Calculated properties

According to MACE-MPA-0 (machine-learned potential), a (110)-oriented TiMnGa₂ surface [Pmmm, No. 47] (6.6 Å film) has a specific surface energy of 1.28 J/m^2.

Experimentally, TiO2 (rutile, P42/mnm) has a mean surface energy of 2.2 J/m² (anhydrous surface). According to r²SCAN+rVV10, a (100)-oriented rutile TiO₂ surface (11.5 Å film) (remark: doubtful: it includes the strain energy of another functional's geometry) has a specific surface energy of 1.23 J/m^2.

At the DFT (PBEsol) level, a (100)-oriented D0a TaNi₃ surface (8.4 Å film) shows a specific surface energy of 2.57 J/m^2.

At the MACE-MPA-0 (machine-learned potential) level, a (010)-oriented RbRu₂Ge₂ surface [Fddd, No. 70] (5.3 Å film) shows a specific surface energy of 0.91 J/m^2.

At the DFT (PBEsol) level, a (010)-oriented CoNiB₂ surface [Amm2, No. 38] (7.2 Å film) shows a specific surface energy of 3.16 J/m^2.

At the DFT (PBE) level, a (010)-oriented VMoGe₄ surface [P2₁/m, No. 11] (3.4 Å film) shows a specific surface energy of 1.50 J/m^2.

According to DFT (r2SCAN), the (010) surface of In4O3Te3 [Cm] (8.3 Å film) (remark: doubtful: it includes the strain energy of another functional's geometry) has a specific surface energy of 0.34 J/m^2.

According to DFT (r2SCAN), the (0001) surface of Pb3Sn [P63/mmc] (14.1 Å film) (remark: doubtful: it includes the strain energy of another functional's geometry) has a specific surface energy of 0.35 J/m^2.

At the WC level, the (100) surface of Mg3F2Br4 [I4/mmm] (3.9 Å film) (remark: doubtful: it includes the strain energy of another functional's geometry) shows a specific surface energy of 0.30 J/m^2.

According to DFT (PBEsol), a (11-20)-oriented NiAs-type ZrTe surface (5.5 Å film) has a specific surface energy of 1.06 J/m^2.

According to DFT (PBEsol), a (111)-oriented L12 Zr₃Al surface (10.1 Å film) (remark: doubtful: it includes the strain energy of another functional's geometry) has a specific surface energy of 1.87 J/m^2.

At the DFT (PBEsol) level, a (110)-oriented MoGeSi surface [I4mm, No. 107] (11.6 Å film) (remark: doubtful: it includes the strain energy of another functional's geometry) shows a specific surface energy of 2.19 J/m^2.